- orthorhombic LiAlB4 [Immm]: PBE heat of formation -0.12 eV per atom